Si(O)(O)–CH2–Si dimer structure capped with hydrogen at both ends; VASP (PBE, half hole); left-atom Si 2p core level shift: 2.93 eV; Si 2p core-level shift of the right atom: 0.79 eV
H2N–Si–CH2–Si–NH2 dimers; VASP (PBE, initial state); left-atom Si 2p core level shift: 0.34 eV; Si 2p core-level shift of the right atom: 0.14 eV